DFT results

| formula | symmetry | system | method | remark | result |
|---|---|---|---|---|---|
| Cu2ZnSiS4 | Pmn2_1, No. 31 | +1.5% biaxial strain in the (001) plane, other dimensions held | r2SCAN | - | static dielectric constant κ 9.0 |
| InGa2 | C2/m, No. 12 | - | HSE06 | - | D(E) averaged from about 0.4 eV below to about 0.4 eV above E_F 0.377 states/eV per atom |
| HgPbS2 | P-4m2, No. 115 | at 1 GPa | N12 | - | V/N 29.5 Å^3/atom |
| CaCuRuGe2 | I-4m2 | - | PBEsol | - | resistivity–mean free path product in the basal plane 12.15 10⁻¹⁶ Ω m²; ρ_0 × λ (∥ c) 19.36 10⁻¹⁶ Ω m²; Poisson's ratio (Voigt–Reuss–Hill average) 0.308; polycrystalline longitudinal sound velocity 4.870 km s⁻¹; polycrystalline transverse sound velocity 2.564 km s⁻¹; elastic-constant Debye temperature T_D 330.6 K |
| LuScS2F2 | Imma | - | PBE0+SOC | - | arithmetic mean of the Voigt and Reuss shear moduli 49.08 GPa; isotropic Young's modulus in the Voigt–Reuss–Hill (VRH) scheme 129.8 GPa; highest Γ-point phonon frequency of the simulation cell 416.8 1/cm; mixing energy relative to ScSF and LuSF in the P4/nmm structure 15.59 meV atom⁻¹; Poisson's ratio (Voigt–Reuss–Hill average) 0.322; polycrystalline longitudinal sound velocity 5.534 km s⁻¹ |
| CaNiSn | P4/nmm, No. 129 | - | r2SCAN+rVV10 | - | D(E) averaged from about 0.2 eV below to about 0.2 eV above E_F 0.695 states/eV per atom |
| Rh2FeAl | P4/mmm | - | PBEsol | - | stiffness matrix element C12 126.3 GPa; stiffness matrix element C13 166.3 GPa; stiffness matrix element C33 314.7 GPa; stiffness matrix element C44 125.2 GPa; maximum site-projected spin moment 3.120 μB; Poisson's ratio (Voigt–Reuss–Hill average) 0.304 |
| Ni6In2N | Fm-3m, No. 225 | - | SOGGA | - | V/N 11.6 Å^3/atom |
| HPbSeBr | C2/m, No. 12 | - | r2SCAN+rVV10 | - | lattice parameter a 11.54 Å; cell length b 4.338 Å; unit cell dimension c 9.091 Å; calculated density 6.000 g cm⁻³; average nearest-neighbor distance ⟨d_NN⟩ 2.198 Å; β (conventional cell) 116.7 ° |
| In2ZrF6 | C2/m | -2% uniaxial strain along [100] | PET-MAD-S 1.6 (machine-learned potential) | - | V/N 19.2 Å^3/atom |
| Li3AgBr4 | I-42m, No. 121 | - | r2SCAN | - | electron effective mass 0.39 m₀ |
| Ga4AlBN6 | R3 | +2% uniaxial strain along [0001] | r2SCAN | - | total energy per atom referenced to zero strain 4.821 meV atom⁻¹; axial stress under uniaxial loading (tensile positive) 7.574 GPa |
| Sr2GaO4 | I4/mmm, No. 139 | - | r2SCAN | - | calculated band gap 0.00 eV |
| BaCuAgVS4 | C2, No. 5 | - | PBEsol | - | calculated band gap 0.00 eV |
| Ca2AgCd | P4/mmm, No. 123 | - | MS0 | - | V/N 26.8 Å^3/atom |
| Pt2Al3 | I4/mmm, No. 139 | - | rev-vdW-DF2 | - | V/N 14.9 Å^3/atom |
| ZrSn2S2Se4 | P3m1 | +1.2% uniaxial strain along [0001] | r2SCAN+D3(BJ) | - | total energy per atom referenced to zero strain 0.303 meV atom⁻¹; axial stress under uniaxial loading (tensile positive) 0.325 GPa |
| NbFePt2 | P4/mmm | - | MS-B86bl | - | V/N 14.5 Å^3/atom |
| InBSb2 | P-4m2, No. 115 | - | PBEsol | - | B_0 63 GPa |
| ZrCu2Ga | Fm-3m | - | r2SCAN+rVV10+SOC | - | D(E) averaged from about 0.2 eV below to about 0.2 eV above E_F 0.276 states/eV per atom; average v_F 8.000 10⁵ m/s |
| Mg2C | Fm-3m, No. 225 | +3% biaxial strain in the (001) plane, other dimensions held | BLYP | doubtful | static dielectric constant κ 21.5 |
| RuSF | P3m1, No. 156 | - | r2SCAN+SOC | - | total magnetic moment per atom 0.28 μB/atom |
| Ba2RuZnO6 | Fm-3m | - | CHGNet 0.3.0 (machine-learned potential) | not the ground state | lowest optical phonon frequency at Γ (imaginary shown as negative) 16.00 1/cm |
| Li2MgGeTe4 | I-4, No. 82 | - | r2SCANh | - | calculated min. direct gap 2.175 eV |
| RhCu4Al5 | P4/m | - | WC | - | D(E) averaged from about 0.2 eV below to about 0.2 eV above E_F 0.227 states/eV per atom |
| MgB2SeS3 | Cm, No. 8 | +0.75% biaxial strain in the (100) plane | PBEsol | - | lowest optical phonon frequency at Γ (imaginary shown as negative) 59.99 1/cm |
| InAlWO6 | P-31c, No. 163 | +3% biaxial strain in the (0001) plane, other dimensions held | PBEsol | - | calculated min. direct gap 2.535 eV |
| Cd2AlPO2 | Cmc2_1, No. 36 | - | r2SCAN+D3(BJ) | doubtful | average ε_∞ 6.233; static refractive index n(0) averaged over directions 2.497 |
| SrCaZn | P4/nmm, No. 129 | - | PET-OMat-S (machine-learned potential) | - | V/N 35.4 Å^3/atom |
| Rb2LiBi | Cmcm | +2% biaxial strain in the (001) plane, other dimensions held | r2SCAN | - | lowest optical phonon frequency at Γ (imaginary shown as negative) 38.66 1/cm |
| ordered In0.25Al0.75Sb0.5As0.5 | Cm, No. 8 | -1.6% biaxial strain in the (010) plane | r2SCAN | - | V/N 26.8 Å^3/atom |
| Pb4CdSTe4 | R-3m, No. 166 | at 4 GPa | r2SCAN | - | lattice parameter a 4.375 Å; unit cell dimension c 53.31 Å; calculated density 8.362 g cm⁻³; average nearest-neighbor distance ⟨d_NN⟩ 3.050 Å; shortest bond length from S to its first coordination sphere 2.956 Å; d_max from S to its first coordination shell 2.956 Å |